clean p(2×2)-reconstructed Si₀.₅Ge₀.₅(100) surface with asymmetric dimers, surface Ge atom (bonded to H and 3 Si; 0.4 Å below the adsorbate-free surface's top heavy atom) beside reacted H2S (split into SH (on Si) and H (on Ge)), coverage 0.82 per nm²; HSE06 ΔSCF on r2SCAN+rVV10 geometries (remark: its lab check passed, but had no case like this; one random arrangement of the alloy; a 3p hole stands in for the 3d one; other products may be lower); Ge 3d5/2 core ionization energy (relative to the vacuum level of the surface with no adsorbate, calibrated using one experimental peak) 34.17 eV; Ge 3d5/2 relative binding energy (substrate line set to zero) 0.23 eV
bare Ge(100), with buckled dimers (p(2×2)), surface Ge atom (bonded to 3 Ge, and to C of the adsorbate; 0.4 Å below the adsorbate-free surface's top heavy atom) beside reacted AlMe3 (split into C2H6Al (on Ge) and CH3 (on Ge)), coverage 0.78 per nm²; r2SCAN ΔSCF on r2SCAN+rVV10 geometries (remark: its lab check passed, but had no case like this; a 3p hole stands in for the 3d one; other products may be lower); Ge 3d5/2 core ionization energy (relative to the vacuum level of the surface with no adsorbate, calibrated using one experimental peak) 33.75 eV; Ge 3d5/2 relative binding energy (substrate line set to zero) -0.05 eV; initial-state component of the Ge 3d5/2 binding energy shift with respect to the substrate line -0.20 eV; relaxation contribution to the Ge 3d5/2 chemical shift with respect to the substrate peak 0.15 eV